Crystal, Symmetry, Method, Energy of mixing from Cs2CdPb and Rb2CdPb in the Cmcm structure [meV/atom]
CsRbCdPb, Ama2, HSE06, 2.741